Simulation summary

## Ba₈Au₂P(1 1 0) (#12), 15.9 Å film
DFT (r2SCAN) results
WF: 2.25 eV

## Cs₂ThI₆(1 1 1) (#225), 6.9 Å film
PET-MAD-S 1.6 (machine-learned potential) results
surface energy γ: 0.06 J/m2

## NaO₂Br (#14)
DFT (r2SCAN) results
average volume per atom: 16.9 Å³ per atom

## D022 vanadium trialuminide (#139), Al-site Pt (Pt_Al) (site 1 of 2), 1 in 27
hybrid DFT (HSE06) results
substitution energy: 0.23 eV

## OsBiSe(0 1 0) (#14), 6.4 Å film
hybrid DFT (HSE06) results
calculated energy band gap: 0.59 eV

## Sc₂NiAl₄Si₂ (#139)
SevenNet-0 (machine-learned potential) results
C44: 26.05 GPa
Poisson's ratio (Voigt–Reuss–Hill average): 0.374
longitudinal wave speed cL in a polycrystal: 6.478 km s⁻¹
polycrystalline transverse sound velocity: 2.905 km s⁻¹
Debye temperature from elastic constants: 382.5 K

## Li3Tl2Br5 (C2/m)
PET-OMat-S (machine-learned potential) results
remark: without LO-TO splitting
top zone-centre optical mode: 323 1/cm

## NbSn₃S₈, Nb-site Ta (TaNb) in a sheet, 1 in 4
DFT (r2SCAN) results
substitution energy: -0.19 eV

## Ta₂NiGe(1 0 0) (#11), 9.6 Å film
hybrid DFT (HSE06) results
calculated energy band gap: 0.00 eV

## Cs₂AsF₅(1 0 0) (#107), 16.5 Å film
DFT (r2SCAN) results
surface energy γ: 0.19 J/m2

## GeClBr (#31), Ge-site Au (AuGe), 1 in 8
HLE16 results
remark: doubtful
total spin moment per cell: 0.003 μ_B
largest local spin magnetic moment μ_spin: 0.000 μ_B

## Ta2Nb5Co6 (R-3m), (10-11) surface, 8.4 Å film
hybrid DFT (HSE06) results
average DOS within approximately ±0.2 eV of the Fermi level: 0.823 states/eV per atom